Simulation summary

compound & system & method & remark & NQCC C_Q for ¹⁷O [MHz] \\
\hline
InGaZnO4 in the amorphous state & O atom (bonded to 1 In, 1 Ga and 2 Zn; 3.61 Å from the defect) at interstitial H (charge +1; as a hydroxyl; nearest metals Ga at 2.4 Å, In at 2.6 Å, Ga at 2.8 Å, Ga at 2.9 Å and Zn at 3.0 Å) & LAK on r2SCAN geometries & such values missed their lab check; a learned potential made the glass; includes a lasting rearrangement of the glass & 2.10 \\